{"formula": "CdZnO₂", "sg": "I-42d", "case": "neutral oxygen self-interstitial, pure-element reservoirs, 32-atom supercell", "xc": "SCAN+rVV10", "remark": "doubtful: it includes the strain energy of another functional's geometry", "E_form [eV]": 1.40}
{"formula": "Mg₂RhAu", "sg": "P4/mmm", "case": "neutral rhodium-site vacancy, pure-element reservoirs, 32-atom supercell", "xc": "mBEEF", "remark": "doubtful: it includes the strain energy of another functional's geometry", "E_form [eV]": 1.72}
{"formula": "Co₃Se₄O₁₀Cl₂", "sg": "C2/m", "case": "neutral selenium-site vacancy, pure-element reservoirs, 38-atom supercell", "xc": "r2SCAN+rVV10", "remark": "doubtful: it includes the strain energy of another functional's geometry", "E_form [eV]": 3.77}
{"formula": "PdZn₈", "sg": "I4/mmm", "case": "neutral hydrogen in an interstitial position, 27-atom host supercell, Zn-rich regime", "xc": "HSE06", "remark": "doubtful: it includes the strain energy of another functional's geometry", "E_form [eV]": 1.34}
{"formula": "Zr₅Zn₂Sn", "sg": "Fmmm", "case": "neutral zinc-site vacancy (site 1 of 2), pure-element reservoirs, 32-atom supercell", "xc": "PBEsol", "E_form [eV]": 1.50}
{"formula": "Mg₃HfNi₈", "sg": "Cm", "case": "neutral nickel-site vacancy (site 2 of 4), pure-element reservoirs, 36-atom supercell", "xc": "HSE06", "remark": "doubtful: it includes the strain energy of another functional's geometry", "E_form [eV]": 1.30}
{"formula": "YW₄O₁₂", "sg": "I4/mmm", "case": "neutral tungsten self-interstitial, pure-element reservoirs, 34-atom supercell", "xc": "PET-OMAD-S (machine-learned potential)", "E_form [eV]": 4.18}
{"formula": "YSeF (yttrium selenide fluoride)", "sg": "P4/nmm", "case": "neutral fluorine-site vacancy, pure-element reservoirs, 24-atom supercell", "xc": "r2SCAN+rVV10", "E_form [eV]": 6.33}